Simulation summary

## Er2SiO4Se (Pbcm)
DFT-r2SCAN results
electron band mass: 1.50 mₑ

## NaCu2RuCl8 (P-1)
r²SCAN+U+rVV10 results
magnitude of CQ(Cu): 35.3 MHz
highest-frequency Cu NQR line: 18.2 MHz
Vzz at the Ru nucleus: 12.6 ×10²¹ V/m²
asymmetry parameter of the electric field gradient at Ru: 0.58
magnitude of CQ(Ru): 140 MHz
highest-frequency Ru NQR line: 39.6 MHz

## Ra4AsBr4 (C2/m)
r²SCAN+rVV10 results
volume-specific absorption cross-section σ_abs/V of a small sphere in H₂O (400–700 nm): 7.4 μm²/μm³
volume-specific absorption cross-section σ_abs/V of a small sphere in H₂O (700–1350 nm): 10 μm²/μm³

## K2AcNpTe4 (P2/m)
r²SCAN+rVV10 results
hole mass 3° off [101]: 1.2 mₑ
m*h,b: 1.5 mₑ
mh* along [10−1]: 21 mₑ

## Hf4Ni3Ir (Pmm2)
DFT-r2SCAN results
real dielectric function ε1(633 nm): -2.8
imaginary relative permittivity (2nk) at 633 nm: 20

## Hf2Ni9Zn (P4/mmm)
r²SCAN + spin-orbit coupling results
orbital magnetic moment of hafnium with spins along c: -0.002 Bohr magnetons
orbital moment of Hf for a-axis magnetisation: -0.002 Bohr magnetons

## YAg2BiS4 (P2/m)
DFT-r2SCAN results
modulus of elasticity in shear: 17.4 GPa
elastic modulus (E): 48.1 GPa
Poisson coefficient: 0.38
crystal density: 6.09 g/cm³
inverse volume compressibility: 66.0 GPa
AU: 2.4

## Ca3Ir2As4 (C2/m)
DFT-r2SCAN results
mean atomic volume: 21.3 A^3/atom

## Co8Pd (I4/mmm)
DFT-r2SCAN results
mean atomic volume: 11.4 A^3/atom

## Y4PdSn8 (Pmm2)
DFT-r2SCAN results
ε2 at 0.5 eV excluding the intraband (Drude) term: 80
ε2 at 0.75 eV excluding the intraband (Drude) term: 47
ε2 at 1 eV excluding the intraband (Drude) term: 31
ε2 at 1.25 eV excluding the intraband (Drude) term: 27
ε2 at 1.5 eV excluding the intraband (Drude) term: 24
ε2 at 2 eV excluding the intraband (Drude) term: 20

## Ni3Be2Si2 (R3m)
DFT-r2SCAN results
DOS(EF): 0.32 per eV per atom

## C14H14O7Zn (P2_1)
r²SCAN+rVV10 results
electron band mass: 5.40 mₑ